Simulation summary

N occupying the oxygen site in underdense a-InGaZnO₄ (ρ = 4.75 g cm⁻³), on O site, pre-defect bond distances to Ga/In/In = 1.82/2.07/2.17 Å by HISS (remark: a learned potential made the glass; not checked against measurements, and a related check on crystals missed; a single hole may be bound too weakly; one site in one model) → donor ionization energy (1+/0) 2.35 eV, trap depth Ec − Et (0/1-) 0.55 eV, trap level Et − Ev (1+/0) 1.26 eV, acceptor ionization energy (0/1-) 3.06 eV